Simulation summary

We ran HSE06 on r2SCAN geometries on an O atom (bonded to 1 In, 1 Ga and 1 Zn; 3.69 Å from the defect) at interstitial H (charge +1; as a hydroxyl; nearest metals Zn at 2.3 Å, Zn at 2.4 Å, Zn at 2.5 Å, In at 2.5 Å and In at 2.7 Å) in a-InGaZnO4 (remark: such values missed their lab check; a learned potential made the glass) and found that its quadrupole coupling C_Q of ¹⁷O is 4.74 MHz.
We ran DFT-r2SCAN on an O atom (bonded to 1 In, 1 Ga and 2 Zn; 3.69 Å from the defect) at interstitial H (charge +1; as a hydroxyl; nearest metals Ga at 2.5 Å, Zn at 2.6 Å, In at 2.7 Å, Zn at 2.8 Å and In at 3.0 Å) in amorphous InGaZnO_x (In/Ga/Zn molar ratio 2/1/1) (remark: such values missed their lab check; a learned potential made the glass; includes a lasting rearrangement of the glass) and found that its quadrupole coupling C_Q of ¹⁷O is 3.93 MHz and its field-gradient asymmetry η is 0.60.